Crystal; Symmetry; Functional; Calculated Eg^dir [eV]
Rb2MgGeS4; I-42m; PBEsol+D3; 2.913
NCl; P-1; rMGGAC; 3.543